Computed values

Calculations on Al(CH3)(ads) on Ru(10-11) (0.93 nm² cell) with rev-vdW-DF2 (remark: not checked against measurements) yield a mean energy of formation per adsorbate from Al(s), CH4(g) and H2(g) at 9.7 per nm² of -1.18 eV and a mean energy of formation per adsorbate from Al(s), CH4(g) and H2(g) at 10.8 per nm² of -0.97 eV. Calculations on the second transition state in the aqueous cleavage of the Si-O bond of Si(OH)3-OGe(OH)3 (a cluster model of SiGe's oxide) by water (helped by H3PO4) (3 further explicit waters, etchant at 1 mol/L, associative path; at this point: 2 H transfers) with B3LYP-D4/C-PCM yield an interatomic distance r(Si-O) for the bond to the departing group of 1.798 Å and a magnitude of the unstable-mode frequency of 323 1/cm. With PBEsol + transition-state theory with r²SCAN vibrations, we obtain for orthorhombic titanium disilicide (Fddd) (0.2 at.% excess Ti, with a the shortest axis and c the longest) (remark: the same calculation in r2SCAN missed its lab check on diffusion in compounds; leaves out a mechanism that could be faster; a lower path may exist) a local Arrhenius slope −k_B ∂ln D/∂(1/T) at 300 °C for net-transport, non-tracer D of Si along c of 2.63 eV, a log₁₀ of the c-axis Si diffusivity for net mass transport (not the tracer diffusivity) in cm²/s at 100 °C of -37.0, a log₁₀ of the c-axis Si diffusivity for net mass transport (not the tracer diffusivity) in cm²/s at 300 °C of -24.6 and a log₁₀ of the c-axis Si diffusivity for net mass transport (not the tracer diffusivity) in cm²/s at 400 °C of -21.2. With DFT-PBEsol, we obtain for Mn at the Σ5 (310)[001] symmetric tilt grain boundary in fcc Ir (one solute atom per 0.94 nm²) (remark: only its sign in r2SCAN was checked against measurements) a Δ(2γ_int) per solute atom in the Rice-Wang model, solute in the as-cleaved position (negative = embrittling) of 0.05 eV. With r²SCAN+rVV10//rev-vdW-DF2, we obtain for BHN(CH3)2(ads) → BN(CH3)2(ads) + H(ads) on the Mo(110) surface (remark: the same calculation in rev-vdW-DF2 missed its lab check) an activation energy from the adsorbed reactant of 0.30 eV. Calculations on B on Hf's site in monoclinic HfO2 (P21/c) (net spin 2 μB at charge +1 and 1 μB at charge 0) with hybrid DFT (HSE06) (remark: it has rearranged away from the named sites; the same atoms are lower as another defect; such values missed their lab check) yield a ħω_eff, charge state q = +1, along the +1/0 configuration coordinate of 25 meV, a relaxation energy in charge state 0, from the equilibrium geometry of charge state +1 of 1.32 eV, an electron–phonon coupling strength (Huang–Rhys factor) in charge state 0, from the geometry of charge state +1 of 39, a ħω_eff, charge state q = 0, along the +1/0 configuration coordinate of 29 meV and a luminescence band width at 0 K for capture of an electron by the defect with charge +1 of 0.54 eV. With CCSD(T)//ωB97X-D3(BJ), we obtain for the gas-phase dissociation 1,3,5-C6H3F3 → C6H3F2 (SMILES Fc1c[c]cc(F)c1) + F (parent molecule: 1,3,5-trifluorobenzene) (remark: not checked against measurements) an energy required to break the bond at T = 0 K of 5.37 eV. With optB88-vdW//r²SCAN+rVV10, we obtain for bis(ethylcyclopentadienyl)ruthenium adsorbed on a full inhibitor layer of hexafluoroacetylacetone (enol) (bound by Hhfac → C5HO2F6* + ½ H2; 2.7 per nm²) on bare Cu(111) surface (1.48 nm² cell) (remark: not checked against measurements; the inhibitors move aside, over an unknown barrier) an energy change on adsorption of the intact molecule (negative if bound) of -0.78 eV. With hybrid DFT (HSE06), we obtain for ruthenium ad-atom on a single freestanding sheet of 2H-phase WSe2 (remark: the same atoms are lower as another defect; a hybrid suits the metal reservoir poorly; not checked against measurements) an E_f^0 referenced to hcp ruthenium of 3.90 eV. With B3LYP-D4/C-PCM with 12 explicit outer waters, we obtain for [HfCl(OH)5]²⁻(aq) (octahedral, singlet) an average bond distance r(Hf–Cl) of 2.658 Å, a ⟨r(Hf–O_OH)⟩ of 2.094 Å, a number of solute–outer water hydrogen bonds with the solute as donor of 2 and a number of H-bonds accepted by the solute from the outer waters of 9. Calculations on gaseous HfCl3(OCH2CF3)⁺ (doublet, rearranged, cation of: trichloro(2,2,2-trifluoroethoxo)hafnium) with ωB97X-D3(BJ) yield a shortest Hf–Cl distance of 2.286 Å and a hafnium–oxygen distance of 1.908 Å. Calculations on near-interface V_O, amorphous SiO2 on 1L MoS2 (2.7 Å into the amorphous SiO2 from interface 1, at a site bonded to 2 Si) with HSE06+D3(BJ) (remark: one site in one model; shallow levels aren't counted) yield a stable defect charge at E_F = E_V of 1L-MoS2 of 2 e and a thermodynamically stable charge state q at E_F = E_c of monolayer MoS2 of 0.00 e. Calculations on tetragonal Y2Pd2In intermetallic (P4/mbm) (r2SCAN structure) with PBEsol + Boltzmann transport with a constant mean free path (remark: the same calculation in r2SCAN missed its lab check; a component's sign depends on the scattering that is assumed) yield an ordinary Hall effect (OHE) coefficient in a weak a-axis magnetic field at 295 K (negative for electrons) of 1.83 ×10⁻¹⁰ m³/C, a low-field ordinary Hall coefficient R_H at 295 K for B ∥ c of -4.14 ×10⁻¹⁰ m³/C and an orientation-averaged normal Hall coefficient at 295 K (low field, negative for n-type conduction) of -0.161 ×10⁻¹⁰ m³/C. With optB88-vdW//rev-vdW-DF2, we obtain for Mo(PF3)2 on the Si-terminated (110) surface of Mo3Si (remark: the same calculation in rev-vdW-DF2 missed its lab check) an E_f (vs. Mo(s), HF(g), PH3(g), H2(g)) of -4.81 eV. With DFT (r2SCAN), we obtain for Co on Cu's site in CuAl (C2/m) (the 4i Cu site whose nearest neighbor is Al at 2.49 Å, cell with β = 125°) (remark: not checked against measurements) a formation energy above that of the most favorable Co site, at the Cu-rich extreme where the formation energy of a native defect falls to zero of 0.03 eV, a formation energy above that of the most favorable Co site, at the Al-rich extreme where the formation energy of a native defect falls to zero of 0.03 eV and a relative formation energy of Co (most stable site = 0) at chemical potentials midway between the two limits of 0.03 eV. With r²SCAN+rVV10, we obtain for a C atom (in C4H10Ga; bonded to 3 H and C; one of 2 alike) of the adsorbed product of the step N-H* + GaEt3 → N-GaEt2* + C2H6 on (0001)-oriented β-Si3N4 with surface concentrations of 6.0 × 10¹⁴ NH2/cm² and 6.0 × 10¹⁴ NH/cm² (coverage 0.67 per nm²) (remark: the product may have lower forms) a minimum C–H bond length of 1.09 Å, a longest C–H bond length of 1.10 Å, a C–C bond length of 1.53 Å and a height above the topmost non-hydrogen atom of the adsorbate-free surface of 2.1 Å. With PBEsol on r²SCAN+rVV10 geometries, we obtain for ferroelectric orthorhombic (Pca2_1) ZrO2(111) sandwiched between short-circuited V-terminated VN(111) electrodes (6 cation planes thick, rock-salt VN strained to fit the film, abrupt single-domain model, polarization counted from cubic fluorite) (remark: the same calculation in HSE06 missed its lab check; the electrode is strained by up to 6.5%; an electrode reconstructed; the film became distorted at an interface) a φ_Bn at the interface where P points from the electrode into the film of 0.59 eV, an electron barrier height for polarization directed toward the interface of 0.85 eV, a depth of the valence-band maximum below the electrode Fermi level (P away from the interface) of 3.22 eV and a p-type Schottky barrier with polarisation pointing towards the interface of 2.95 eV. With DFT-PBEsol, we obtain for the band of the wag of BH2 bonded to Ge and Si (mixed with the bend of SiH bonded to B and two Si; the higher in wavenumber of 2 such; one mode per cell) at the reacting site after the step BH3(g) → BH2* + H* (at the two atoms of one dimer (bare Si and bare Ge)) on otherwise H-terminated Si(001)-2×1 (2.4 nm² cell) (remark: the product may have lower forms) a harmonic frequency of 727 1/cm. With r²SCAN+rVV10, we obtain for 1,3-dimethylimidazol-2-ylidene adsorbed on amorphous Si2N2O with 1.7 NH2, 3.4 OH and 3.4 NH per nm² (coverage 0.85 per nm², intact) (remark: one small patch, and a learned potential made the glass; the surface is metastable, as it has a lower form) a shortest interfacial C-H bond, adsorbate C to substrate H of 1.64 Å and a largest-magnitude change in C-N bond length on adsorption (signed) of -0.010 Å. With PBEsol (partly with r²SCAN force constants) + T-matrix and Boltzmann transport, we obtain for a ruthenium dopant on a silicon site in 4H-silicon carbide (P6_3mc) (4H polytype, hexagonal (h) Si site, neutral, 1e20 defects/cm³, averaged over directions) (remark: the same calculation in r2SCAN missed its lab check; from a small supercell, whose images affect the defect strongly) a decrease in the lattice contribution to the thermal conductivity at 300 K of 62 % and a 300 K thermal resistivity rise due to defects of 3.8 m K/kW. Calculations on the abstraction reaction Pt(CH3)2(CO)2 + H → Pt(CH2)(CH3)(CO)2 + H2 in the gas phase with ωB97M-V//ωB97X-D3(BJ) (remark: this method missed its lab check on activation energies) yield an enthalpy of the doublet transition state relative to the separated reactants at 298 K of 29.0 kJ mol⁻¹. Calculations on a Si atom (bonded to 2 O at 1.62 to 1.64 Å and 2 Si at 2.32 to 2.36 Å; 0.2 Å into the amorphous SiO2 from the interface) in a stack of SiO2 on strain-free, (001)-oriented Si0.75Ge0.25 with PBEsol ΔSCF on HSE06 geometries (remark: atoms' shifts narrowly missed their lab check; one small model of the interface; the alloy is an ordered stand-in; the frozen core made Si's shifts 12% too large in test molecules; includes this model's interface dipole) yield a core-level shift (CLS) of Si 2p from its mean binding energy at interior sites of the Si0.75Ge0.25 of 1.44 eV, a Si 2p core-level shift in the initial-state approximation, referenced to the mean line inside the Si0.75Ge0.25 of 0.61 eV and a ΔBE(Si 2p) from final-state screening (vs. Si0.75Ge0.25 interior average) of 0.83 eV. With PBEsol ΔSCF on r²SCAN+rVV10 geometries, we obtain for an O atom (in H3OSi; bonded to H and Si; accepting an H bond from O, donating an H bond to O) of the adsorbed product of the step O-SiH3* + H2O → O-SiH2(OH)* + H2 (earlier: SiH3(NiPr2) binds at O-H and loses NiPr2 as HNiPr2) on OH-terminated amorphous InGaZnO4 (6.9 OH nm⁻²) (coverage 0.86 per nm²) (remark: not checked against measurements; one small patch, and a learned potential made the glass; the surface is metastable, as it has a lower form; the product may have lower forms) an O 1s chemical shift referenced to the oxygen atom bonded to 2 H in the free H2O molecule of -3.40 eV. With optB88-vdW//r²SCAN+rVV10, we obtain for the reaction O-H* + Mo(NtBu)2(NMe2)2 → O-Mo(NtBu)2(NMe2)* + HNMe2 (Mo(NtBu)2(NMe2)2 = bis(tert-butylimido)bis(dimethylamido)molybdenum) at a full inhibitor layer of (dimethylamino)trimethylsilane (bound by SiMe3(NMe2) + H* → SiC3H9* + C2H7N; 2.7 per nm²), less one molecule per cell, on amorphous Al2O3 with 7.2 OH per nm² (1.11 nm² cell) (remark: not checked against measurements; a surface atom is drawn up, over an unknown barrier; one patch of a glass that a learned potential made; the slab has a lower form) a ΔE_r for forming the adsorbed products from the non-interacting reactants of -1.35 eV and a reaction energy from the separated reactants to the separated products of -1.02 eV.